Relaxed structures from a DFT study of the reaction SiHCl3* → SiCl3* + H* on Ru/Si-terminated CsCl-type RuSi(110) precovered with 12.3 O per nm²

They can include metastable forms and reference structures, such as a clean host or a free molecule. Learned potentials proposed many of the starting structures, and made any amorphous part.

A slab (O12Ru32Si32), relaxed in rev-vdW-DF2 with the first 32 atoms held:
76
Lattice="10.1525 0 0 -3.3842 9.5719 0 0 0 25" pbc="T T F"
Ru 0.846 1.196 6
Si 3.384 1.196 6
Ru 5.922 1.196 6
Si 8.46 1.196 6
Si 0 3.59 6
Ru 2.538 3.59 6
Si 5.076 3.59 6
Ru 7.614 3.59 6
Ru -0.846 5.982 6
Si 1.692 5.982 6
Ru 4.23 5.982 6
Si 6.768 5.982 6
Si -1.692 8.375 6
Ru 0.846 8.375 6
Si 3.384 8.375 6
Ru 5.922 8.375 6
Si 0 0 8.072
Ru 2.538 0 8.072
Si 5.076 0 8.072
Ru 7.614 0 8.072
Ru -0.846 2.393 8.072
Si 1.692 2.393 8.072
Ru 4.23 2.393 8.072
Si 6.768 2.393 8.072
Si -1.692 4.786 8.072
Ru 0.846 4.786 8.072
Si 3.384 4.786 8.072
Ru 5.922 4.786 8.072
Ru -2.538 7.179 8.072
Si 0 7.179 8.072
Ru 2.538 7.179 8.072
Si 5.076 7.179 8.072
Ru 0.849 1.21 10.015
Ru 5.929 1.202 10.031
Ru 2.562 3.598 10.048
Ru 5.899 8.388 10.028
Si 0.058 3.584 10.06
Si 5.037 3.584 10.128
Ru 7.588 3.608 10.112
Si 1.725 5.949 10.114
Ru -0.819 6.002 10.062
Ru 4.23 5.984 10.052
Si 6.704 6.011 10.139
Si 3.401 8.342 10.108
Ru 0.877 8.387 10.073
Si 8.44 1.148 10.196
Si 3.308 1.205 10.19
Si -1.754 8.395 10.155
Ru -0.738 2.51 11.998
Ru 0.835 4.773 12.115
Ru 5.968 4.78 12.137
Ru 2.473 7.098 12.108
Ru 7.572 7.116 12.052
Ru -0.882 9.475 12.061
Ru 3.953 9.454 12.145
Ru 4.34 2.149 12.178
Si 6.928 2.301 12.198
Si 1.483 9.337 12.4
Si -0.25 6.971 12.542
Si 8.326 4.641 12.567
O 9.194 0.615 12.97
O 0.914 3.013 13.105
O 4.1 7.681 13.171
O 4.595 3.852 13.255
O 2.366 5.435 13.299
Si -3.049 9.22 13.274
O 7.562 3.365 13.504
O 0.567 8.161 13.492
Si 2.268 2.16 13.608
O -1.101 5.819 13.605
Si 5.33 6.664 13.642
O 1.47 0.689 14.069
O 6.48 7.854 14.126
Si 3.501 4.613 14.199
O 2.737 3.29 14.834
O 4.467 5.792 14.852
